Computed values

compound	space group	method	average volume per atom [Å^3/atom]
La6Pd13Cd4	Im-3m	r2SCAN meta-GGA	21.1